Calculated properties

r2SCAN run on Sr2Ag6In (Cmcm) finished: shear modulus = 19 GPa, E = 51 GPa
r²SCAN+rVV10 run on monoclinic PbHo₅Te₅ (C2/m) finished: shear modulus = 35 GPa, E = 86 GPa
r2SCAN run on cubic Co₁₆Si₁₅P (Fm3̄m) finished: shear modulus = 95 GPa, E = 251 GPa
r2SCAN run on tetragonal KSrBi₂O₆ (I4̄2m) finished: shear modulus = 64 GPa, E = 163 GPa
r²SCAN+rVV10 run on monoclinic Cu₂ZnGeSeS₃ (Cm) finished: shear modulus = 35 GPa, E = 92 GPa
r2SCAN run on monoclinic Ta₂Se₂S (P2₁/m) finished: shear modulus = 53 GPa, E = 132 GPa
r²SCAN+rVV10 run on orthorhombic SrGa₂B₂O₇ (Cmcm) finished: shear modulus = 40 GPa, E = 105 GPa
PBEsol run on cubic Al₅Se₈ (F4̄3m) finished: shear modulus = 14 GPa, E = 38 GPa
r2SCAN run on tetragonal CaCu₄P₂ (P4₂/mnm) finished: shear modulus = 62 GPa, E = 157 GPa
r2SCAN run on hexagonal Sm₂RuOs₃ (P6₃/mmc) finished: shear modulus = 39 GPa, E = 109 GPa
r2SCAN run on rhombohedral DyFeBr (R3̄m) finished: shear modulus = 14 GPa, E = 36 GPa
r2SCAN run on orthorhombic Ba₄CaCuSi₈B₄O₂₈ (Fmm2) finished: shear modulus = 50 GPa, E = 127 GPa
r2SCAN run on triclinic AgZn₃InS₅ (P1) finished: shear modulus = 26 GPa, E = 69 GPa
r2SCAN run on orthorhombic Mg₁₅Hf₄₈SnN₁₆ (Fmm2) finished: shear modulus = 79 GPa, E = 195 GPa
PBEsol run on ZrSiS (P4/nmm) finished: shear modulus = 96 GPa, E = 235 GPa
r²SCAN+rVV10 run on orthorhombic MoSb₂O₆ (Fmm2) finished: shear modulus = 39 GPa, E = 94 GPa